Calculated properties

Q: What does BEEF-vdW give for Cu3AgGe2S6 [P1] (remark: doubtful: it includes the strain energy of another functional's geometry)?
A: The energy of mixing from Cu2GeS3 and Ag2GeS3 in the Cc structure is 9.798 meV/atom.